{"formula": "gaseous Fe(iPr-amd)⁻", "case": "quintet, anion of: (N,N'-diisopropylacetamidinato)iron", "xc": "PBE0-D3(BJ)//ωB97X-D3(BJ)", "remark": "the triplet is spin-contaminated, so the true gap may differ much", "quintet-to-triplet electronic energy change [eV]": 0.63}